Calculated properties

WAu (Pm-3m)
functional: LDA
D(E) averaged from about 0.2 eV below to about 0.2 eV above EF: 1.289 states/eV per atom
average Fermi velocity: 3.765 10⁵ m/s

Mn2FeInN (P4/mmm)
functional: SCAN
remark: doubtful: it relaxed to a cell whose proportions differ from the given one's by over 8%
D(E) averaged from about 0.2 eV below to about 0.2 eV above EF: 0.555 states/eV per atom
spin polarization near EF: -45.60 %
largest on-site spin moment: 3.406 μ_B

face-centered cubic rhodium, uniaxial strain ε = +1.2% along [111]
functional: PBEsol
D(E) averaged from about 0.2 eV below to about 0.2 eV above EF: 1.309 states/eV per atom
average Fermi velocity: 6.096 10⁵ m/s
E_strained − E_unstrained: 3.079 meV per atom
longitudinal stress in uniaxial tension (+) or compression (−): 6.134 GPa

Co2AuSn4 (R-3m), at 10 gigapascals
functional: LDA
D(E) averaged from about 0.2 eV below to about 0.2 eV above EF: 0.459 states/eV per atom

Ga3AlN2As2 (Pm), at the lattice parameters of Ga3AlN2P2
functional: r²SCAN
D(E) averaged from about 0.2 eV below to about 0.2 eV above EF: 0.022 states/eV per atom

Fe5CoRh2 (I4/mmm), -2.25% biaxial strain in (001), no Poisson relaxation
functional: r²SCAN
D(E) averaged from about 0.2 eV below to about 0.2 eV above EF: 0.303 states/eV per atom
spin polarization near EF: -21.51 %
largest on-site spin moment: 3.158 μ_B
E_strained − E_unstrained: 19.07 meV per atom
mean biaxial stress (tension positive): -11.44 GPa

PdSi2 (Pnnm)
functional: HSE06
D(E) averaged from about 0.2 eV below to about 0.2 eV above EF: 0.246 states/eV per atom

BaSrAgCuO4 (Pmmm)
functional: PBEsol
D(E) averaged from about 0.2 eV below to about 0.2 eV above EF: 0.175 states/eV per atom

TiTeSe2 (Pm), uniaxial strain ε = +3.6% along [100]
functional: LDA
remark: doubtful: the average over energy may be far from the value at the Fermi level itself, and can even change the other way
D(E) averaged from about 0.2 eV below to about 0.2 eV above EF: 0.231 states/eV per atom

MoCr2Ge (Ama2), at 3 gigapascals
functional: PBEsol
D(E) averaged from about 0.2 eV below to about 0.2 eV above EF: 0.699 states/eV per atom

Sc3S4 (C2/m), -1.5% isotropic strain within the (010) plane
functional: TM
D(E) averaged from about 0.2 eV below to about 0.2 eV above EF: 0.294 states/eV per atom

Cs2GaInI6 (P4/mmm)
functional: vdW-DF-cx
D(E) averaged from about 0.2 eV below to about 0.2 eV above EF: 0.233 states/eV per atom

Pt2SnSi (P21/m)
functional: LDA
D(E) averaged from about 0.2 eV below to about 0.2 eV above EF: 0.335 states/eV per atom

monoclinic BaBiO3 (C2/m)
functional: vdW-DF2
D(E) averaged from about 0.2 eV below to about 0.2 eV above EF: 0.153 states/eV per atom

Rb2CuPo2 (Ibam)
functional: LDA
D(E) averaged from about 0.2 eV below to about 0.2 eV above EF: 0.905 states/eV per atom

Y4CGe2 (I4/mmm)
functional: HSE06
D(E) averaged from about 0.2 eV below to about 0.2 eV above EF: 0.070 states/eV per atom

Zr6CrAs2 (P-62m), at 20 GPa
functional: r²SCAN
D(E) averaged from about 0.2 eV below to about 0.2 eV above EF: 0.649 states/eV per atom

Fe4RhPd3 (P4/mmm)
functional: HISS
D(E) averaged from about 0.2 eV below to about 0.2 eV above EF: 0.259 states/eV per atom
spin polarization near EF: -32.95 %
largest on-site spin moment: 3.636 μ_B

MnP-type palladium monosilicide (Pnma)
functional: mTASK
D(E) averaged from about 0.2 eV below to about 0.2 eV above EF: 0.210 states/eV per atom

BaSrCaLaTe4 (P2/m)
functional: r²SCAN
D(E) averaged from about 0.2 eV below to about 0.2 eV above EF: 0.342 states/eV per atom
Hill shear modulus: 23.16 GPa
aggregate Young's modulus Y (VRH): 58.21 GPa
ν_VRH: 0.257
speed of sound (longitudinal, polycrystalline): 3.694 km s⁻¹
vt (polycrystal): 2.113 km s⁻¹

Zr3Nb3Ir2 (Pmm2), +1.12% [100]/[001] shear strain
functional: PBEsol
D(E) averaged from about 0.2 eV below to about 0.2 eV above EF: 0.822 states/eV per atom
E_strained − E_unstrained: 0.348 meV per atom
shearing stress: 0.558 GPa

La4CoBiSb (Amm2), uniaxial strain ε = -1.5% along [100]
functional: r²SCAN
D(E) averaged from about 0.2 eV below to about 0.2 eV above EF: 0.661 states/eV per atom
E_strained − E_unstrained: 2.026 meV per atom
longitudinal stress in uniaxial tension (+) or compression (−): -1.518 GPa

Eu2AuGe (Fm-3m), +1.5% [001]/[110] shear strain
functional: LDA (VWN)
D(E) averaged from about 0.2 eV below to about 0.2 eV above EF: 2.905 states/eV per atom
average Fermi velocity: 0.930 10⁵ m/s
spin polarization near EF: 82.65 %
largest on-site spin moment: 6.646 μ_B

CdIrLi2 (I4/mmm)
functional: PBEsol
remark: doubtful
D(E) averaged from about 0.2 eV below to about 0.2 eV above EF: 0.399 states/eV per atom
average Fermi velocity: 5.524 10⁵ m/s

CuInSn6 (R-3), uniaxially strained by -3.6% along [1-100], zero transverse strain
functional: PBEsol
D(E) averaged from about 0.2 eV below to about 0.2 eV above EF: 0.469 states/eV per atom
longitudinal stress in uniaxial tension (+) or compression (−): -3.247 GPa

CdSnS (P3m1), -1.2% biaxial strain in the (0001) plane
functional: PBEsol+D3(BJ)
D(E) averaged from about 0.2 eV below to about 0.2 eV above EF: 0.327 states/eV per atom
average Fermi velocity: 7.609 10⁵ m/s

MgPt5Pd2 (I4/mmm)
functional: HSE06
D(E) averaged from about 0.2 eV below to about 0.2 eV above EF: 0.572 states/eV per atom

iron disilicide (C2/m)
functional: r²SCAN+rVV10
D(E) averaged from about 0.2 eV below to about 0.2 eV above EF: 0.300 states/eV per atom
relative energy vs. the Cmce polymorph: 131.0 meV per atom

Mn4Ru3Al (Immm), at the lattice parameters of Mn4Fe3Al
functional: PBEsol
D(E) averaged from about 0.2 eV below to about 0.2 eV above EF: 1.454 states/eV per atom
spin polarization near EF: 48.73 %
largest on-site spin moment: 1.593 μ_B

PdO2F5 (P1)
functional: LDA
D(E) averaged from about 0.2 eV below to about 0.2 eV above EF: 0.601 states/eV per atom

Y2TiCu6 (P6/mmm)
functional: LDA
D(E) averaged from about 0.2 eV below to about 0.2 eV above EF: 0.852 states/eV per atom

Nb2CSe2 (R-3m)
functional: vdW-DF2
D(E) averaged from about 0.2 eV below to about 0.2 eV above EF: 0.234 states/eV per atom